DFT results

With r²SCAN, we obtain for ErCo₂Si₂ (I4/mmm) a compression modulus of 164 GPa.

With r²SCAN, we obtain for Ca₂VO₄Cl (Pbcm) an electron effective mass m_n* (density of states) of 6.2 m_e, an electron effective density of states (Nc) at 300 K of 3.9e+20 cm^-3, an energy of the next conduction band above the lowest one of 0.00 eV, a hole eff. mass of 2.2 m_e, a DOS effective mass m*_DOS (holes) of 7.2 m_e and an effective density of states in the valence band at 300 K of 4.9e+20 cm^-3.

Calculations on Zr3Ni2Pt2As4 (Pm) with r²SCAN yield an ω_p of 1.05 eV, a r.m.s. Fermi speed of 1.72 ×10⁵ m/s, a resistivity–mean free path product (ρλ) of 82.4 ×10⁻¹⁶ Ω m², a smallest intraband plasma frequency of 0.87 eV, a maximum plasma frequency of 1.16 eV and a product of resistivity and electron mean free path along the most favourable axis of 63.7 ×10⁻¹⁶ Ω m².

With r²SCAN, we obtain for TiV (Pm) a 3d orbital population per Ti atom (occupied states) of 3.0, a barycentre of the filled part of the Ti 3d band referenced to the Fermi energy of -1.31 eV, a 3d orbital population per V atom (occupied states) of 3.9 and a barycentre of the filled part of the V 3d band referenced to the Fermi energy of -1.50 eV.

With r2SCAN+rVV10, we obtain for CaIn2As (Amm2) a CIE 1976 lightness of 77, an a* (CIELAB colour) of -2, a CIELAB b* (+ yellow, − blue) of -6 and a C* (CIELAB color) of 6.

Calculations on Sc₂CoGe₂ (C2/m) with r²SCAN yield an elastic stiffness C44 of 60.9 GPa, an elastic stiffness C55 of 67.5 GPa, an elastic stiffness C66 of 76.5 GPa, an elastic stiffness C15 of 3.9 GPa, an elastic stiffness C25 of 5.5 GPa and an elastic stiffness C35 of 8.2 GPa.

With r²SCAN, we obtain for Sr₈La (I4/mmm) a mean atoms-in-molecules (AIM) basin volume for Sr of 47.3 Å3 and a mean atoms-in-molecules (AIM) basin volume for La of 110.0 Å3.

With r²SCAN, we obtain for Cs2RbLuF6 (Fm-3m) a Pugh's ratio B/G of 2.57, a longitudinal sound velocity v_L of 3.23 km/s, a transverse sound velocity of 1.64 km/s, a mean sound speed of 1.83 km/s, a Debye temp. of 195 K and a minimum phonon thermal conductivity of 0.46 W/m·K.

Calculations on strontium aluminum tantalate (P4/mmm) with HSE06 yield a computed direct band gap of 3.06 eV, a computed E_g (with SOC) of 2.44 eV and a computed smallest same-k valence-to-conduction gap with SOC of 3.03 eV.

With r2SCAN+rVV10, we obtain for RbLiInI3 (P21/m) an absolute value of the nuclear quadrupole coupling constant of lithium of 0.035 MHz, a highest NQR transition frequency for Li of 0.020 MHz, an indium electric field gradient (V_zz) of -3.67 ×10²¹ V/m², an In-site field-gradient asymmetry parameter of 0.23, an absolute value of the nuclear quadrupole coupling constant of indium of 68.5 MHz and a highest NQR transition frequency for In of 11.4 MHz.

With r²SCAN, we obtain for Sc₄SnSe₃ (I4/mmm) a 4p orbital population per Se atom (occupied states) of 4.8 and a barycentre of the filled part of the Se 4p band referenced to the Fermi energy of -4.99 eV.

Calculations on Hf₃Cu₄Sn₄ (I-42m) with r²SCAN (remark: metallic, and in good metals electrons carry most of the heat) yield a Pugh's ratio B/G of 1.76, a longitudinal sound velocity v_L of 4.46 km/s, a transverse sound velocity of 2.54 km/s, a mean sound speed of 2.82 km/s, a Debye temp. of 305 K and a minimum phonon thermal conductivity of 0.70 W/m·K.